First-principles data

| crystal | theory | remark | result |
|---|---|---|---|
| Hg0.25Zn0.75Se/Zn0.1875Cd0.8125S on InP(001) | HSE06+SOC | - | electron barrier from the first layer into the second layer 0.072 eV; hole barrier from the first layer into the second layer 0.711 eV; theoretical energy gap of the first layer 1.369 eV; theoretical energy gap of the second layer 2.152 eV |
| B₀.₆Nb₀.₄O₁.₉/InGaSb₂ interface | r2SCAN with hybrid band edges | a learned potential made the glass; this method failed its lab check | conduction band offset (CBO, the insulator relative to the semiconductor) 1.807 eV; valence band offset (VBO, barrier for holes) 4.324 eV |
| Sc(0001)/V₂C(111) (ζ-Fe2N type) | r2SCAN+rVV10 | - | interfacial work of separation 3.62 J/m^2; adhesion work (no more than twice the surface energy of the metal) 3.00 J/m^2; θc 0 °; interfacial distance 1.44 Å |
| In₀.₁₈₇₅Al₀.₀₆₂₅Ga₀.₇₅N/AlₓGa₁₋ₓN (x = 0.375) heterostructure (substrate: GaN(0001)) | HSE06+SOC | - | electron barrier from the first layer into the second layer 0.839 eV; theoretical energy gap of the first layer 2.653 eV; theoretical energy gap of the second layer 3.881 eV |